Calculated properties

InP, magnesium-for-indium substitution neighboring a phosphorus-on-indium antisite (Mg_In–P_In), charge +1, Cs symmetry, local vibrational mode: the 2nd highest of 12 found about its light atoms by RPBE at r2SCAN's lattice (remark: further local modes may be missing) → vibrational wavenumber in the harmonic approximation using a cell with 64 sites and a single k point 383 cm⁻¹
tetragonal MoSi2 (I4/mmm), vacancy-mediated zirconium diffusion, Mo-substitutional, in a pair with V_Mo, rich limits at Δμ_i = 0 or zero vacancy formation energy, whichever is reached first, without other compounds by r²SCAN (remark: this method missed its lab check; may not be converged with the cell's size; an upper bound; diffusion in real samples may be far faster) → diffusion activation energy at the equilibrium vacancy concentration under Mo-rich conditions 10.02 eV, diffusion activation energy at the equilibrium vacancy concentration under Si-rich conditions 8.61 eV
Ru(CO)5 adsorbed on Ru(0001) with an O precoverage of 5.0 nm⁻², surface cell area 1.59 nm² by optB88-vdW//rev-vdW-DF2 (remark: the same calculation in rev-vdW-DF2 missed its lab check on clean surfaces; a ligand is bound by another atom than usual; an adsorbed state may be short-lived; it may split as it lands) → adsorption energy relative to that on the clean surface (positive = destabilized) 0.92 eV
low-cristobalite SiO2(101) with 4.9 single silanol groups per square nanometre, reaction O-HfCl3* + AcOH → O-HfCl2(OAc)* + HCl (co-reactant's ligand exchange; following O-H* + HfCl4 → O-HfCl3* + HCl; the grafted Hf is bonded to one O and one OH of the surface), 1.63 nm² surface cell by rev-vdW-DF2//r2SCAN+rVV10 (remark: not checked against measurements) → adsorption energy before reaction (negative if bound) -1.17 eV, E_rxn (separated products vs. separated reactants) -0.31 eV
4H-SiC, magnesium-for-silicon substitution neighboring a magnesium-for-silicon substitution (Mg_Si–Mg_Si), h and k Si sites, moment 2 μB for q = 0 and 3 μB for q = -1, metastable structure for q = 0 by DD-r2SCAN (remark: may be a broken-symmetry spin state; the spin is unsure; such values missed their lab check) → 0 K emission peak width (FWHM) for capture of a CBM electron by the 0 charge state 0.36 eV, luminescence band width at 0 K for capture of a hole by the defect with charge -1 0.32 eV
HfC (Fm-3m), Si on C's site, rich limits set by the pure elements or spontaneous vacancies, ignoring other compounds by optB86b-vdW on r2SCAN geometries (remark: not checked against measurements) → dissolution energy of Si from bulk Si (Hf-rich) 1.74 eV, dissolution energy of Si from bulk Si (C-rich) 3.16 eV
gaseous NiH, name: nickel monohydride by binary-encounter-Bethe (BEB) theory on G0W0 levels//ωB97X-D3(BJ) (remark: not checked against measurements) → total electron-impact ionization cross section at 8 eV 0.00209 Å², total electron-impact ionization cross section at 10 eV 0.157 Å², total electron-impact ionization cross section at 12 eV 0.508 Å², total electron-impact ionization cross section at 15 eV 1.15 Å², total electron-impact ionization cross section at 20 eV 2.03 Å², total electron-impact ionization cross section at 30 eV 3.14 Å²
gas-phase conversion of SiF2(OH)2 to SiF(OH)3 via protonolysis by H2O with release of HF by transition-state theory with Eckart tunneling on ωB97M-V//ωB97X-D3(BJ) (remark: this method missed its lab check on rates) → common logarithm of the high-pressure limiting rate coefficient in cm³ molecule⁻¹ s⁻¹ at 100 °C -27.0, common logarithm of the high-pressure limiting rate coefficient in cm³ molecule⁻¹ s⁻¹ at 200 °C -24.4, common logarithm of the high-pressure limiting rate coefficient in cm³ molecule⁻¹ s⁻¹ at 300 °C -22.7, common logarithm of the high-pressure limiting rate coefficient in cm³ molecule⁻¹ s⁻¹ at 400 °C -21.5